First-principles data

Compound  Space group  System  Method  Remark  Result
CrO₃  Ama2, #40  (1 0 0) face, terminated by half a plane of CrO₂ over O  r2SCAN+rVV10  -  specific surface energy 0.31 J m⁻²
pseudowollastonite (CaSiO3)  C2/c  Li on Ca's site, site 4e at 0 0.66 0.25  r2SCAN with HSE06 band edges  further charges may be stable  N_unpaired (q = 0) 1; N_unpaired (q = -1) 0.00
La₂Si₂O₇  C2/m, #12  substitutional F on the O site, 4i site at (0.36, 0, 0.71), under the growth conditions most favorable for the defect  r2SCAN with HSE06 band edges  further charges may be stable  energy of formation for net charge +1 with the electron chemical potential at the VBM -2.69 eV
wurtzite AlN  -  defect pair of substitutional O on the N site and the N vacancy  PBE0  O_N–v_N(+4) may not be converged  metastable transition level (4+/3+) above E_v 0.88 eV